Simulation summary

Mg2MnRh5B2 in P4/mbm was studied in r2SCAN meta-GGA, where its electrons per atom (filled shells, Mn 3d) equals 5.5, its band centre from the Fermi level (filled shells, Mn 3d) equals -2.84 eV, its electrons per atom (filled shells, Rh 4d) equals 8.4, its band centre from the Fermi level (filled shells, Rh 4d) equals -2.82 eV, its electrons per atom (filled shells, B 2p) equals 2.5 and its band centre from the Fermi level (filled shells, B 2p) equals -4.62 eV.